We ran GFN1-xTB (tight binding) on ordered Ge₁.₅Si₀.₅C (space group P3m1, No. 156) (at 8 GPa) and found that its density of states within about 0.2 eV of the Fermi level is 0.494 states/eV per atom.
When BeAu₂SiC₂ (space group P6̄m2, No. 187) (same cell size and shape as BeAg₂SiC₂) is calculated with LDA, the density of states within about 0.2 eV of the Fermi level is 0.367 states/eV per atom.
When Cu₃Cd₃P₄ (space group P4̄3m, No. 215) (same cell size and shape as Cu₃Zn₃P₄) is calculated with PBEsol, the density of states within about 0.2 eV of the Fermi level is 0.423 states/eV per atom.
When CoAuCu₂Sn₄ (space group P3m1, No. 156) is calculated with LDA, the density of states within about 0.2 eV of the Fermi level is 0.446 states/eV per atom.
We ran PBEsol on Rh₂Sb (space group Fm3̄m, No. 225) and found that its density of states within about 0.2 eV of the Fermi level is 0.409 states/eV per atom, its mean Fermi velocity is 7.146 10⁵ m/s, its shear modulus (Hill average) is 56.92 GPa, its Young's modulus (Hill average) is 154.7 GPa, its elastic constant C11 is 269.1 GPa and its elastic constant C12 is 139.4 GPa.
We ran PBEsol on TiNbMo₂ (space group Fm3̄m, No. 225) and found that its density of states within about 0.2 eV of the Fermi level is 1.082 states/eV per atom, its mean Fermi velocity is 5.125 10⁵ m/s, its Drude plasma energy (mean over directions) is 7.807 eV and its resistivity times mean free path, ρλ (mean over directions) is 5.173 10⁻¹⁶ Ω m².
When NiV₂ (space group Fm3̄m, No. 225) is calculated with PBE, the density of states within about 0.2 eV of the Fermi level is 1.926 states/eV per atom, the elastic constant C11 is 183.6 GPa, the elastic constant C12 is 145.2 GPa and the elastic constant C44 is -6.27 GPa.
We ran RPBE on NaBiRu₂O₆ (space group P4mm, No. 99) and found that its density of states within about 0.2 eV of the Fermi level is 0.525 states/eV per atom.